Simulation summary

bixbyite In2O3 [Ia-3], Mg on In's site, charge +1, spin 1, on the In site with 6 O at a mean 2.19 Å, about C1 symmetry, nucleus: In with 5 O at 2.09 to 2.20 Å, 3.7 Å from the atom with the most spin | PBEsol on HSE06 geometries (remark: a lower, rearranged state exists) | indium-115 quadrupole coupling constant eQV_zz/h -111 MHz | net unpaired spin inside the atomic Voronoi polyhedron 0.000 electrons